1. LiAl₂AsS₂ (space group I4̄m2, no. 119), germanium-for-arsenic substitution: the study of a defect (r²SCAN+rVV10, along one configuration coordinate) RT width of the acceptor PL band 0.38 eV, HR factor of the defect 9.4
2. rhombohedral CuBiO<sub>3</sub> (space group R3c): DFT-r2SCAN theoretical band gap E<sub>g</sub> 0.3 eV
3. GaCl2F (space group P63/m): optB86b-vdW mass density 2.47 g/cm3, decomposition energy ΔE<sub>d</sub> (compound minus competing phases) 63 meV/atom
4. (1 1 2)-oriented tetragonal Be<sub>4</sub>P<sub>2</sub>BrCl surface (space group I-42m): r²SCAN+rVV10 surface energy σ 0.7 J/m^2
5. kesterite ZnCu<sub>2</sub>GeTe<sub>4</sub>: r²SCAN+rVV10 mass density 6.02 g/cm3, decomposition energy ΔE<sub>d</sub> (compound minus competing phases) 11 meV/atom, energy of cohesion 3.21 eV atom⁻¹; vs measured: ZnCu2GeTe4 (stannite, I-42m): density 6.067 g/cm³ (300 K, X-ray)
6. (0 0 1)-oriented monoclinic YLaI<sub>2</sub>Cl<sub>4</sub> surface (space group C2): DFT-r2SCAN E<sub>vac</sub> − E<sub>VBM</sub> 7.4 eV
7. tetragonal Sn<sub>9</sub>CuIrK<sub>4</sub> (space group I4mm): r²SCAN+rVV10 weighted surface energy of the Wulff shape 0.19 J/m^2, Wulff shape flatness 1
8. (0001)-oriented rhombohedral Zr<sub>21</sub>Si<sub>6</sub>C<sub>6</sub>N<sub>22</sub> surface (space group R-3m): DFT-r2SCAN surface energy σ 3.1 J/m^2
9. monoclinic CdCu<sub>2</sub>Si<sub>3</sub>Se<sub>8</sub> (space group C2): DFT-HSE06 theoretical band gap E<sub>g</sub> 1.8 eV
10. Ba2MgSi2O7 (space group P-421m): DFT-HSE06 theoretical band gap E<sub>g</sub> 6.3 eV; vs measured: Ba2MgSi2O7 (phase not stated): band gap 7.44 eV (approximate, host of Eu-doped phosphor, photoluminescence excitation)
11. cubic BiBO<sub>3</sub> (bismuth orthoborate) (space group P2<sub>1</sub>3), Si atom occupying a B lattice site: the study of a defect in HSE06 (with r²SCAN's lattice and size correction) impurity donor depth below the bottom of the conduction band with the HSE06 hybrid functional 1.87 eV, defect acceptor charge transition level (CTL) relative to E<sub>V</sub> from the HSE06 hybrid functional 4.27 eV, depth of the deepest CTL from the closest band edge (HSE06 hybrid functional) 1.87 eV
12. orthorhombic InTeI (space group Pmn2<sub>1</sub>): r²SCAN+rVV10 formation energy from the elements -0.5 eV atom⁻¹